{"compound": "TiV5Co5Ir", "space_group": "Cm, No. 8", "method": "DFT (PBEsol)", "average distance between Ti and its 14 nearest neighbours [Å]": 2.688, "average distance between V and its 14 nearest neighbours [Å]": 2.679}
{"compound": "Zr3TiCo4Ge4", "space_group": "Cm, No. 8", "method": "r2SCAN meta-GGA", "average distance between Ti and its 14 nearest neighbours [Å]": 2.858, "average distance between Zr and its 14 nearest neighbours [Å]": 2.929}
{"compound": "Ti3NbMo5", "space_group": "Imm2", "method": "r2SCAN meta-GGA", "average distance between Ti and its 14 nearest neighbours [Å]": 2.966}
{"compound": "Ti2Nb2Mo5", "space_group": "Immm", "method": "r2SCAN meta-GGA", "average distance between Ti and its 14 nearest neighbours [Å]": 2.969}
{"compound": "Ta11TiSn2Pb2", "space_group": "C2, No. 5", "method": "r2SCAN meta-GGA", "average distance between Ti and its 14 nearest neighbours [Å]": 3.097, "average distance between Ta and its 14 nearest neighbours [Å]": 3.090}